DFT results

Task: estimate the r2SCAN meta-GGA result for In$_2$Ga$_2$S$_2$TeSe (No. 6) (remark: doubtful: it relaxed to a cell whose proportions differ from the given one's by over 8%).
Answer: hole effective mass (harmonic mean over directions) 0.663 m_0

Q: What does DFT (PBEsol) give for Rb$_6$H$_4$IBr (No. 12) (remark: doubtful)?
A: The hole effective mass (harmonic mean over directions) is 1.806 m_0.

Task: estimate the AM05 result for BaBSe3 (P1).
Answer: hole effective mass (harmonic mean over directions) 2.121 m_0

Task: estimate the DFT-LDA result for Rb$_5$NaC$_2$O$_6$F$_2$ (No. 6) (remark: doubtful).
Answer: hole effective mass (harmonic mean over directions) 4.913 m_0

Task: estimate the WC result for PbCuAgGeS$_3$Se (No. 1).
Answer: hole effective mass (harmonic mean over directions) 1.012 m_0

Q: What does r2SCAN+rVV10 give for TiSnS$_4$ (No. 82)?
A: The hole effective mass (harmonic mean over directions) is 0.928 m_0.

Task: estimate the BEEF-vdW result for Li$_5$PS (No. 123).
Answer: hole effective mass (harmonic mean over directions) 0.459 m_0

Q: What does r2SCAN+D3(BJ) give for BaSe$_3$ (No. 41)?
A: The hole effective mass (harmonic mean over directions) is 0.675 m_0.

Task: estimate the DFT (PBEsol) result for NaLiSe (No. 129) (remark: doubtful).
Answer: hole effective mass (harmonic mean over directions) 0.565 m_0

Task: estimate the TM result for Ag3VTe4 (P-43m).
Answer: hole effective mass (harmonic mean over directions) 0.429 m_0

Q: What does DFT-LDA give for Sc2Se3 (P-3m1)?
A: The hole effective mass (harmonic mean over directions) is 0.637 m_0.

Q: What does DFT-LDA give for Ga$_2$AlPAs$_2$ (No. 44)?
A: The hole effective mass (harmonic mean over directions) is 0.158 m_0.